First-principles data

formula & space group & functional & remark & result \\
\hline
KNa$_{2}$AuS$_{2}$ & #58 & N12 & - & orientationally averaged effective hole mass (harmonic average) 2.333 m_0; G$_{VRH}$ 8.38 GPa; Young's modulus (Voigt–Reuss–Hill average) 22.00 GPa; ν$_{H}$ 0.313; aggregate compressional wave velocity V$_{P}$ 2.990 km/s \\
Al$_{5}$P$_{4}$As & #119 & PBEsol & - & orientationally averaged effective hole mass (harmonic average) 0.342 m_0; G$_{VRH}$ 44.38 GPa; Young's modulus (Voigt–Reuss–Hill average) 113.2 GPa; elastic stiffness constant C$_{11}$ 152.2 GPa; elastic stiffness constant C$_{12}$ 35.82 GPa \\
Tl$_{2}$H$_{2}$TeSe & #2 & N12 & - & orientationally averaged effective hole mass (harmonic average) 2.194 m_0 \\
Be$_{4}$Zn$_{4}$S$_{5}$Se$_{3}$ & #156 & r2SCAN & - & orientationally averaged effective hole mass (harmonic average) 0.460 m_0 \\
SnZrI$_{4}$Cl$_{2}$ & #2 & r2SCAN & - & orientationally averaged effective hole mass (harmonic average) 0.693 m_0; G$_{VRH}$ 8.18 GPa; Young's modulus (Voigt–Reuss–Hill average) 20.47 GPa; frequency of the highest optical mode at Γ in the computed cell 266.2 cm^-1; formation energy referenced to the R$\bar{3}$ phases of SnZrCl$_{6}$ and SnZrI$_{6}$ 20.01 meV/atom; ν$_{H}$ 0.251 \\
CsRbCu$_{4}$V$_{2}$S$_{8}$ & #6 & optB88-vdW & - & orientationally averaged effective hole mass (harmonic average) 1.425 m_0 \\
CdHg$_{2}$BeTe$_{4}$ & #82 & PBEsol & - & orientationally averaged effective hole mass (harmonic average) 0.107 m_0; G$_{VRH}$ 18.32 GPa; Young's modulus (Voigt–Reuss–Hill average) 48.50 GPa; elastic stiffness constant C$_{11}$ 61.11 GPa; elastic stiffness constant C$_{12}$ 37.96 GPa \\
BaSO4 & I41/amd & r2SCAN & doubtful & orientationally averaged effective hole mass (harmonic average) 5.483 m_0 \\
VRuBi & #216 & r2SCAN & - & orientationally averaged effective hole mass (harmonic average) 0.760 m_0 \\
Y$_{4}$N$_{2}$BrCl$_{5}$ & #8 & PBEsol & - & orientationally averaged effective hole mass (harmonic average) 2.362 m_0; G$_{VRH}$ 18.19 GPa; Young's modulus (Voigt–Reuss–Hill average) 44.20 GPa; frequency of the highest optical mode at Γ in the computed cell 599.9 cm^-1; formation energy referenced to the C2/m phases of Y$_{2}$NCl$_{3}$ and Y$_{2}$NBr$_{3}$ -2.115 meV/atom; ν$_{H}$ 0.215 \\
Sc$_{3}$In$_{2}$N$_{5}$ & #166 & BLYP & - & orientationally averaged effective hole mass (harmonic average) 0.424 m_0 \\
GeHfO$_{4}$ & #14 & r2SCAN+D3(BJ)-ATM & - & orientationally averaged effective hole mass (harmonic average) 1.910 m_0 \\
RbAgSe & #194 & GAM & doubtful: the gap is so narrow that the bands may be inverted & orientationally averaged effective hole mass (harmonic average) 0.106 m_0 \\
MgZn$_{3}$S$_{3}$Te & #31 & r2SCAN+D4 & - & orientationally averaged effective hole mass (harmonic average) 0.513 m_0 \\
Sc$_{3}$GaAl$_{2}$N$_{6}$ & #164 & PBEsol & - & orientationally averaged effective hole mass (harmonic average) 0.650 m_0; G$_{VRH}$ 140.0 GPa; Young's modulus (Voigt–Reuss–Hill average) 348.8 GPa; elastic stiffness constant C$_{11}$ 459.4 GPa; elastic stiffness constant C$_{12}$ 131.3 GPa \\
Cs$_{2}$SnZn$_{2}$Te$_{4}$ & #12 & PBEsol & - & orientationally averaged effective hole mass (harmonic average) 0.732 m_0; G$_{VRH}$ 13.64 GPa; Young's modulus (Voigt–Reuss–Hill average) 34.17 GPa; ν$_{H}$ 0.252; aggregate compressional wave velocity V$_{P}$ 2.745 km/s \\
Ba$_{2}$ZnO$_{2}$Br$_{2}$ & #12 & rVV10 & doubtful & orientationally averaged effective hole mass (harmonic average) 2.155 m_0 \\
LiCa2AlO4 & I-42m & TASK & - & orientationally averaged effective hole mass (harmonic average) 6.236 m_0 \\
CdPSeTe2 & C2/m & r2SCAN+D3(BJ) & - & orientationally averaged effective hole mass (harmonic average) 0.571 m_0 \\
Fr$_{2}$RbBiF$_{6}$ & #225 & PBEsol & - & orientationally averaged effective hole mass (harmonic average) 1.512 m_0; G$_{VRH}$ 7.92 GPa; Young's modulus (Voigt–Reuss–Hill average) 21.76 GPa; elastic stiffness constant C$_{11}$ 62.94 GPa; elastic stiffness constant C$_{12}$ 11.68 GPa; elastic stiffness constant C$_{44}$ 2.59 GPa \\
Ba2MgBi2 & Cmc21 & r2SCAN & - & orientationally averaged effective hole mass (harmonic average) 0.259 m_0 \\
BaSrSTe & R3m & rVV10 & - & orientationally averaged effective hole mass (harmonic average) 0.460 m_0 \\
CsAuSe$_{2}$O$_{8}$ & #2 & TASK & - & orientationally averaged effective hole mass (harmonic average) 2.873 m_0 \\
Al$_{3}$As$_{2}$Sb & #156 & SCAN & - & orientationally averaged effective hole mass (harmonic average) 0.247 m_0 \\
CaZnSSe & #25 & LDA & - & orientationally averaged effective hole mass (harmonic average) 1.246 m_0 \\
AuRhO2 & R-3m & LDA & - & orientationally averaged effective hole mass (harmonic average) 2.196 m_0; G$_{VRH}$ 50.83 GPa; Young's modulus (Voigt–Reuss–Hill average) 141.0 GPa; elastic stiffness constant C$_{11}$ 268.7 GPa; elastic stiffness constant C$_{12}$ 138.0 GPa \\
CaAg$_{2}$SiS$_{4}$ & #23 & r2SCAN & - & orientationally averaged effective hole mass (harmonic average) 0.400 m_0 \\
AlAsSiS & #156 & rev-vdW-DF2 & - & orientationally averaged effective hole mass (harmonic average) 0.422 m_0; G$_{VRH}$ 20.55 GPa; Young's modulus (Voigt–Reuss–Hill average) 51.28 GPa; elastic stiffness constant C$_{11}$ 122.6 GPa; elastic stiffness constant C$_{12}$ 27.71 GPa \\
Lu$_{2}$C$_{3}$N$_{6}$ & #12 & r2SCAN & doubtful & orientationally averaged effective hole mass (harmonic average) 1.433 m_0 \\
BaLa$_{2}$TiO$_{6}$ & #146 & r2SCAN & - & orientationally averaged effective hole mass (harmonic average) 1.662 m_0; G$_{VRH}$ 33.81 GPa; Young's modulus (Voigt–Reuss–Hill average) 90.80 GPa; elastic stiffness constant C$_{11}$ 202.4 GPa; elastic stiffness constant C$_{12}$ 119.5 GPa \\
CsTlZrBr$_{6}$ & #146 & LDA & - & orientationally averaged effective hole mass (harmonic average) 1.344 m_0; frequency of the highest optical mode at Γ in the computed cell 232.6 cm^-1 \\
Zn4S3Te & P3m1 & PBEsol & doubtful: the gap is so narrow that the bands may be inverted & orientationally averaged effective hole mass (harmonic average) 0.241 m_0 \\